compound & case & functional & remark & result \\
\hline
two-atom system of uncharged O and Ga in free space & classical trajectories on the repulsive branch of the lowest potential curve found, at the stated c.m. energy & scalar-relativistic r2SCAN & not checked against measurements & σMT(E = 100 eV) 2.34 Å²; σMT(E = 300 eV) 1.33 Å²; σMT(E = 1000 eV) 0.636 Å²; σMT(E = 3000 eV) 0.287 Å² \\
an isolated pair of neutral Ne and Rb atoms & lowest electronic state found, classical scattering by the repulsive part of the potential, by centre-of-mass energy & scalar-relativistic r2SCAN & not checked against measurements & σMT(E = 100 eV) 3.13 Å²; σMT(E = 300 eV) 1.77 Å²; σMT(E = 1000 eV) 0.870 Å²; σMT(E = 3000 eV) 0.390 Å² \\
an isolated pair of neutral Hf and Bi atoms & lowest electronic state found, classical scattering by the repulsive part of the potential, by centre-of-mass energy & scalar-relativistic ωB97M-V & not checked against measurements & σMT(E = 100 eV) 6.08 Å²; σMT(E = 300 eV) 3.93 Å²; σMT(E = 1000 eV) 2.29 Å²; σMT(E = 3000 eV) 1.33 Å² \\
an isolated pair of neutral P and Nb atoms & lowest electronic state found, classical scattering by the repulsive part of the potential, by centre-of-mass energy & scalar-relativistic LDA & not checked against measurements & σMT(E = 100 eV) 3.77 Å²; σMT(E = 300 eV) 2.30 Å²; σMT(E = 1000 eV) 1.12 Å²; σMT(E = 3000 eV) 0.539 Å² \\
two-atom system of uncharged S and As in free space & classical trajectories on the repulsive branch of the lowest potential curve found, at the stated c.m. energy & scalar-relativistic r2SCAN & not checked against measurements & σMT(E = 100 eV) 3.53 Å²; σMT(E = 300 eV) 2.04 Å²; σMT(E = 1000 eV) 1.03 Å²; σMT(E = 3000 eV) 0.487 Å² \\
two-atom system of uncharged Ge and Au in free space & classical trajectories on the repulsive branch of the lowest potential curve found, at the stated c.m. energy & scalar-relativistic ωB97M-V & not checked against measurements & σMT(E = 100 eV) 4.75 Å²; σMT(E = 300 eV) 3.12 Å²; σMT(E = 1000 eV) 1.76 Å²; σMT(E = 3000 eV) 0.978 Å² \\
two-atom system of uncharged Sr and Y in free space & classical trajectories on the repulsive branch of the lowest potential curve found, at the stated c.m. energy & scalar-relativistic MP2 & not checked against measurements; less sure, as one determinant describes the pair poorly & σMT(E = 100 eV) 5.18 Å²; σMT(E = 300 eV) 3.14 Å²; σMT(E = 1000 eV) 1.62 Å² \\
two-atom system of uncharged O and Pt in free space & classical trajectories on the repulsive branch of the lowest potential curve found, at the stated c.m. energy & scalar-relativistic LDA & not checked against measurements & σMT(E = 100 eV) 2.81 Å²; σMT(E = 300 eV) 1.78 Å²; σMT(E = 1000 eV) 0.952 Å²; σMT(E = 3000 eV) 0.465 Å² \\